compound; symmetry; case; method; remark; surface energy per unit area [J/m2]
tetragonal LiBaMgAlSiN4; P42, #77; (101)-oriented surface; r2SCAN+rVV10; may be polar; 1.54
beta-CuGaO2; -; (320)-oriented surface; r2SCAN+rVV10; -; 1.14
orthorhombic Zn2GaO2(BO3); Pbam, #55; (001)-oriented surface; DFT (r2SCAN); may be polar; 1.40
hexagonal AcCl3; P63/m, #176; (21-30)-oriented surface; r2SCAN+rVV10; -; 0.34
YCuTe2; P3m1; (01-12) surface; r2SCAN+rVV10; -; 0.49
CaLaGe3; Cmcm; (170) surface; DFT (r2SCAN); -; 0.63
hexagonal ScTaGe; P-62m, #189; (10-12)-oriented surface; DFT (r2SCAN); -; 1.98
Be2AlSbTe2; Imm2; (312) surface; r2SCAN+rVV10; -; 0.65
hexagonal Ni6RuZn; P-6m2, #187; (0001)-oriented surface; DFT (r2SCAN); -; 2.02
Ca15Ti15Tc2O48; P1; (001) surface; DFT (r2SCAN); -; 1.25
o-Zr3N4; -; (201)-oriented surface; DFT (r2SCAN); may be polar; 1.92
BSe; P-62c; (0001) surface; r2SCAN+rVV10; -; 0.12
triclinic Y4Si9; P1, #1; (001)-oriented surface; r2SCAN+rVV10; -; 0.75
rhombohedral Y3Pd2; R-3, #148; (21-31)-oriented surface; DFT (r2SCAN); -; 1.08
tetragonal PbZn31Te32; P-4m2, #115; (201)-oriented surface; r2SCAN+rVV10; may be polar; 0.49
tetragonal GdMgSn; I4/mmm, #139; (114)-oriented surface; DFT (r2SCAN); -; 1.01
pyrite PtP2; -; (210)-oriented surface; DFT (r2SCAN); may be polar; 1.96
tetragonal CeThO4; P4/mmm, #123; (101)-oriented surface; DFT (PBEsol); -; 0.86
cubic Hf3Pt; Pm-3n, #223; (100)-oriented surface; DFT (r2SCAN); -; 2.09
B3AsP2; Cc; (021) surface; DFT (r2SCAN); may be polar; 1.90
trigonal Ba2SrMgTa2O9; P3m1, #156; (10-10)-oriented surface; DFT (r2SCAN); -; 1.28
anti-Ruddlesden-Popper Ca4Sb2O; I4/mmm; (001) surface; r2SCAN+rVV10; -; 0.57
BaHf2SnS6; P21/m; (10-1) surface; r2SCAN+rVV10; -; 0.50
PbGe12Si11O48; C2; (100) surface; DFT (r2SCAN); -; 1.14
hexagonal V5S8; P63/mmc, #194; (0001)-oriented surface; DFT (r2SCAN); -; 0.78
monoclinic Be2PN3; Cc, #9; (101)-oriented surface; DFT (r2SCAN); may be polar; 2.70
TlVO3; Pbcm; (120) surface; r2SCAN+rVV10; -; 0.36
Ba3Al12S20; Pmn21; (130) surface; DFT (r2SCAN); -; 0.61
monoclinic K2C2O4·H2O; C2/c, #15; (101)-oriented surface; DFT (r2SCAN); -; 0.18
triclinic CuSiO3; P-1, #2; (01-1)-oriented surface; r2SCAN+U+rVV10; -; 1.06
Sr2CuO2Cl; R-3m; (0001) surface; DFT (r2SCAN); -; 0.56
monoclinic NiTe3; P2/m, #10; (201)-oriented surface, treated as non-magnetic; r2SCAN+rVV10; -; 0.39